| crystal | symmetry | system | theory | remark | result |
|---|---|---|---|---|---|
| breakdown of Ir(CO)₂ already adsorbed on iridium (100) into Ir(CO)* and CO* | - | - | harmonic transition-state theory on r2SCAN+rVV10//rev-vdW-DF2 | the same calculation in rev-vdW-DF2 missed its lab check on barriers; DFT didn't follow the whole path | log₁₀ of the forward rate constant k_f (s⁻¹) at 200 °C 11.7; log₁₀ of the forward rate constant k_f (s⁻¹) at 300 °C 11.8; log₁₀ of the forward rate constant k_f (s⁻¹) at 400 °C 11.9; log10(k_rev/s⁻¹) at 300 °C, per site at unit coverages 9.6 |
| wurtzite InN | P6₃mc | Ta on the In site, in the q = +2 charge state | HSE06 | from a small supercell, whose images affect the defect strongly | interatomic separation r(Ta-N) for the 4 N atoms closest to Ta 1.97 Å; stretching force constant between tantalum and each of its 4 nearest nitrogen atoms 15.7 eV/Å² |